wurtzite GaN [P63mc], Mn on Ga's site next to a vacancy of Ga, charge -2, spin 3/2, about Cs symmetry, nucleus: Ga with 4 N at 1.94 to 1.96 Å, 3.18 Å from the atom with the most spin
functional: HSE06
remark: may be spin-contaminated; the isotropic part lacks core polarization
Fermi contact term for ⁶⁹Ga: 15.3 MHz
axial hyperfine coupling constant b of ⁶⁹Ga (with A∥ = a + 2b): 0.61 MHz

β-Ga$_{2}$O$_{3}$, vacancy-Ca pair (VGa–CaGa), charge -1, spin 1/2, on the Ga site with 4 O at a mean 1.84 Å and the Ga site with 6 O at a mean 2.00 Å, about C1 symmetry, nucleus: Ga with 6 O at 1.93 to 2.18 Å, 2.18 Å from the atom with the most spin
functional: PBEsol on HSE06 geometries
remark: the isotropic part lacks core polarization
Fermi contact term for ⁶⁹Ga: -6.45 MHz
axial hyperfine coupling constant b of ⁶⁹Ga (with A∥ = a + 2b): 1.99 MHz